DFT results

Q: What does r2SCAN molecular dynamics give for one impact of a neutral 25 eV Ar atom on F- and NH-bearing β-Si3N4(0001) (6.0 and 6.0 per nm² respectively) (incident at 0° to the surface normal, trajectory 0.15 Å from H (height 0.7 Å above the top) and 0.52 Å from N (depth 0.2 Å below the top), 0 K slab) (remark: one trajectory, not a mean)?
A: The closest approach d_min of the incident particle to any F atom is 2.42 Å, the closest approach d_min of the incident particle to any H atom is 1.29 Å, the closest approach d_min of the incident particle to any N atom is 1.86 Å, the closest approach d_min of the incident particle to any Si atom is 2.42 Å, the energy of the most energetic Si recoil in the target is 1.78 eV and the energy of the most energetic N recoil in the target is 4.61 eV.